Computed values

compound	system	method	remark	dissociation energy at 0 K [eV]
removal of one neutral iodine atom from TiClI⁺ in vacuum to leave TiCl⁺	-	ωB97M-V//ωB97X-D3(BJ)	not checked against measurements	2.35
the gas-phase dissociation Mg(OH)(OMe)⁺ → Mg(OMe)⁺ + OH	-	ωB97M-V//ωB97X-D3(BJ)	not checked against measurements	2.74
gas-phase dissociation CuCp(NCMe)⁺ → Cu(NCMe) + Cp⁺	NCMe: acetonitrile	ωB97M-V//ωB97X-D3(BJ)	not checked against measurements	5.11
gas-phase dissociation OsCp⁻ → Os + Cp⁻	-	ωB97M-V//ωB97X-D3(BJ)	not checked against measurements; a ground state's spin is unsure	2.00
the gas-phase dissociation TaCl4(OMe)⁻ → TaCl4⁻ + OCH3	-	ωB97M-V//ωB97X-D3(BJ)	not checked against measurements; a ground state's spin is unsure	4.29
gas-phase dissociation AlMe2(OPh)⁻ → AlMe(OPh) + CH3⁻	-	ωB97M-V//ωB97X-D3(BJ)	not checked against measurements	3.73
the gas-phase dissociation InMe2(NEtMe)⁺ → InMe2 + NEtMe⁺ (rearranged)	-	ωB97M-V//ωB97X-D3(BJ)	not checked against measurements	0.99
OH⁻ loss from Re(OH)3⁻ to form Re(OH)2 in the gas phase	-	ωB97M-V//ωB97X-D3(BJ)	not checked against measurements; includes a large, rough spin-orbit shift; a ground state's spin is unsure	2.86
removal of one neutral hydrogen atom from AlH2(OSiH3)⁺ in vacuum to leave AlH(OSiH3)⁺	-	ωB97M-V//ωB97X-D3(BJ)	not checked against measurements	0.19
the gas-phase dissociation SnMe(vinyl)⁻ → Sn(vinyl) + CH3⁻	-	ωB97M-V//ωB97X-D3(BJ)	not checked against measurements	3.20
gas-phase dissociation GeCl2(thf)⁺ → GeCl2⁺ + THF	thf: tetrahydrofuran	ωB97M-V//ωB97X-D3(BJ)	not checked against measurements	2.49
gas-phase unimolecular decomposition of the Rh(CO)(NH3) cation to the Rh(CO) cation and neutral NH3	-	ωB97M-V//ωB97X-D3(BJ)	not checked against measurements; unsure, as CCSD(T) disagrees; a ground state's spin is unsure	2.16
dissociation of Ta(CF3)Cl4⁺ into TaCl4 and CF3⁺ in the gas phase	-	ωB97M-V//ωB97X-D3(BJ)	not checked against measurements	1.88
gas-phase dissociation AlH(NEtMe)⁺ → Al(NEtMe) + H⁺	-	ωB97M-V//ωB97X-D3(BJ)	not checked against measurements	8.99
gas-phase dissociation YCl2(OEt)⁻ → YCl2 + OEt⁻	-	ωB97M-V//ωB97X-D3(BJ)	not checked against measurements	4.49
gas-phase dissociation Fe(C2Me2)(CO)3⁺ → Fe(C2Me2)(CO)2⁺ + CO	C2Me2: 2-butyne	ωB97M-V//ωB97X-D3(BJ)	not checked against measurements; far from the other functionals; a ground state's spin is unsure	0.85
gas-phase dissociation TaMeCl⁻ → TaCl + CH3⁻	-	ωB97M-V//ωB97X-D3(BJ)	not checked against measurements; includes a large, rough spin-orbit shift; a ground state's spin is unsure	4.15
gas-phase dissociation SiMe3(O2CH)⁻ → SiMe3⁻ + O2CH	-	ωB97M-V//ωB97X-D3(BJ)	not checked against measurements; the ion is at best metastable	3.68
gas-phase dissociation LiMe⁺ → Li + CH3⁺	-	ωB97M-V//ωB97X-D3(BJ)	not checked against measurements	4.96
gas-phase dissociation Mg(NHMe)2⁺ → Mg(NHMe)⁺ + NHMe	-	ωB97M-V//ωB97X-D3(BJ)	not checked against measurements	2.45
the gas-phase dissociation Ge(SiCl3)Cl3⁺ → Ge(SiCl3)Cl2⁺ + Cl	-	ωB97M-V//ωB97X-D3(BJ)	not checked against measurements	1.59
gas-phase dissociation Ni(CO)3(OH2)⁻ (in loosely held pieces) → Ni(CO)2(OH2)⁻ (as loosely held pieces) + CO	-	ωB97M-V//ωB97X-D3(BJ)	not checked against measurements; the double hybrid and the other functionals disagree	1.65
gas-phase dissociation hfac⁺ (rearranged) → CF3CCHC(O)CF3⁺ (rearranged) + O	parent molecule: the neutral radical of the hexafluoroacetylacetonato ligand	ωB97M-V//ωB97X-D3(BJ)	not checked against measurements; the ion is at best metastable	3.80
gas-phase dissociation SiMe(SH)⁺ → SiMe⁺ + SH	-	ωB97M-V//ωB97X-D3(BJ)	not checked against measurements	2.41